Calculated properties

V-phase Nb4Ni4Si7; r²SCAN; highest phonon frequency ω_max 466 1/cm; average phonon frequency 256 1/cm; Debye temperature from the mean lattice vibrational frequency 491 K; largest gap in the phonon spectrum 0 1/cm; ZPVE 47.6 meV per atom; constant-volume specific heat capacity at 298 K 0.406 J/g·K
Ba2ClCo2F7 [P21/m]; r2SCAN+U; highest phonon frequency ω_max 512 1/cm; highest zone-centre LO frequency 509 1/cm; average phonon frequency 215 1/cm; Debye temperature from the mean lattice vibrational frequency 412 K; largest gap in the phonon spectrum 0 1/cm; ZPVE 39.9 meV per atom
BaCuS3 [P21]; r2SCAN+rVV10; highest phonon frequency ω_max 484 1/cm; average phonon frequency 181 1/cm; Debye temperature from the mean lattice vibrational frequency 346 K; largest gap in the phonon spectrum 141 1/cm; ZPVE 33.6 meV per atom; constant-volume specific heat capacity at 298 K 0.387 J/g·K
chalcostibite CuSbS2 [Pnma]; r2SCAN+rVV10; highest phonon frequency ω_max 348 1/cm; highest zone-centre LO frequency 348 1/cm; average phonon frequency 179 1/cm; Debye temperature from the mean lattice vibrational frequency 343 K; largest gap in the phonon spectrum 15 1/cm; ZPVE 33.2 meV per atom